pristine β-Si3N4(10-10), surface N atom (bonded to H and 2 Si; donating an H bond to N; level with the adsorbate-free surface's top heavy atom) beside reacted aniline (split into C6H6N (on Si) and H (on N)), coverage 0.76 × 10¹⁴ cm⁻² / r2SCAN+rVV10 (remark: other products may be lower) / bonded N–H distance 1.03 angstrom / smallest bonded N–Si distance 1.69 angstrom / longest N-Si bond distance 1.71 angstrom / H-bond distance between its own H and the accepting N atom 1.92 angstrom
p(2×2) asymmetric-dimer reconstruction of clean Si(100), N atom (bonded to H, C and Si, and to Si of the surface) of intact adsorbed SiH2(NHtBu)2, coverage 0.42 × 10¹⁴ cm⁻² / r2SCAN+rVV10 (remark: at best metastable, as a reacted form is lower) / bonded N–H distance 1.03 angstrom / bonded N–C distance 1.55 angstrom / bonded N–Si distance 1.86 angstrom / N–Si bond length to the surface 1.96 angstrom / height relative to the topmost heavy atom of the surface before adsorption 1.5 angstrom
clean c-TaN(100) with a distorted structure, N atom (bonded to 3 H, and to Ta of the surface) of intact adsorbed NH3, coverage 0.65 × 10¹⁴ cm⁻² / r2SCAN+rVV10 (remark: the thin slab distorts; the surface is metastable, as it has a lower form) / bonded N–H distance 1.02 angstrom / N–Ta bond length to the surface 2.27 angstrom / height relative to the topmost heavy atom of the surface before adsorption 1.6 angstrom
(111) surface of TiN with a full NH overlayer where the next nitrogen layer would lie, surface N atom (bonded to H and 3 Ti, and to Zn of the adsorbate; 0.1 Å above the adsorbate-free surface's top heavy atom; one of 2 alike) beside the adsorbed product of the step N-H* + ZnEt2 → N-ZnEt* + C2H6, coverage 1.08 × 10¹⁴ cm⁻² / r2SCAN+rVV10 (remark: an idealized termination; the product may have lower forms) / bonded N–H distance 1.02 angstrom / smallest bonded N–Ti distance 2.06 angstrom / longest N-Ti bond distance 2.11 angstrom / length of the N-Zn bond to the adsorbed species 2.25 angstrom
a-Al2O3 with OH coverage of 7.2 nm⁻², N atom (in C12H33N4Zr; bonded to H, 2 C and Zr; donating an H bond to O) of reacted Zr(NEtMe)4 (turned into C12H33N4Zr (with H from the slab, on O)), coverage 0.45 × 10¹⁴ cm⁻² / r2SCAN+rVV10 (remark: one small patch, and a learned potential made the glass; the surface is metastable, as it has a lower form; other products may be lower) / bonded N–H distance 1.04 angstrom / bonded N–C distance 1.48 angstrom / bonded N–Zr distance 2.38 angstrom / H-bond distance between its own H and the accepting O atom 1.83 angstrom / height relative to the topmost heavy atom of the surface before adsorption 0.3 angstrom